| compound | space group | case | experimental value | theory | remark | result |
|---|---|---|---|---|---|---|
| Ru-Al compound RuAl<sub>2</sub> | I4/mmm | cadmium incorporated on the aluminum sublattice, 1 in 32 | - | r2SCAN | - | computed energy gap between occupied and unoccupied states 0.000 eV |
| MgSO4 | Pmn21 | Li substituting for Mg, 1 in 4 | - | DD-r²SCANH | - | computed largest energy gap near the Fermi level 7.820 eV; total spin moment per cell 1 μB; largest local spin magnetic moment μ<sub>spin</sub> 0.502 μB |
| Ti-In compound Ti<sub>5</sub>In | - | (010)-cut slab, about 12 Å thick, with Sc for the outermost Ti | - | PBEsol | - | mean nearest-neighbour distance 2.857 angstrom; thickness d from the bottommost to the topmost atom 10.73 angstrom; distance from a substituted site to the nearest host atom in the film 2.996 angstrom |
| Si8Ge3Sn5 | P1 | neutral Si vacancy (site 6 of 8), 32-atom cell, from the pure elements | - | WC | doubtful: it includes the strain energy of another functional's geometry | E<sub>form</sub> 1.19 eV |
| Mg-Nb-Rh compound Mg<sub>4</sub>NbRh<sub>5</sub> | P4/mmm | (110)-oriented surface, 8.8 Å film | - | PBEsol | - | vacuum work function 4.38 eV |
| V-Ir compound VIr<sub>3</sub> | Pm-3m | magnesium incorporated on the vanadium sublattice, 25% Mg | - | r²SCAN-L | - | DOS within ~0.4 eV of E<sub>F</sub> 0.742 states/eV per atom |
| CoPdSi<sub>4</sub> (cobalt palladium silicide) | R-3m | (11-20)-oriented surface, 3.9 Å film | - | GAM | doubtful: it includes the strain energy of another functional's geometry | surface formation energy 1.30 J/m2 |
| Ag3Cu7 | P4/mmm | - | - | PET-MAD-S 1.6 (machine-learned potential) | without LO-TO splitting | highest optical phonon frequency at Γ 236 cm-1 |
| wurtz-stannite CdAg<sub>2</sub>GeS<sub>4</sub> | - | lead incorporated on the germanium sublattice, 1 in 4 | undoped CdAg2GeS4 (orthorhombic, Pna2_1, Pna21): band gap = 2.32 eV | HSE06 | - | computed largest energy gap near the Fermi level 1.329 eV; computed energy gap between occupied and unoccupied states 1.329 eV |
| Zr<sub>8</sub>N<sub>3</sub>O<sub>2</sub> | C2/m | tin incorporated on the zirconium sublattice (next to 2 N and 2 O), 1 in 16 | - | r2SCAN | - | substitutional energy 2.53 eV |
| (110) hafnia surface | C2/m | 8.9 Å film | - | LAK | - | IP 7.49 eV |
| Au6Ag2Zn3 | C2/m | - | - | HSE06 | - | DOS within ~0.4 eV of E<sub>F</sub> 0.221 states/eV per atom |